Crystal	Symmetry	Method	Remark	Hole conductivity effective mass (directional harmonic mean) [m0]
SrTeH2F4	P-1	DFT (PBEsol)	doubtful	0.522
ordered Mg0.5Zn0.5Se	I-42d	r2SCAN meta-GGA	-	0.419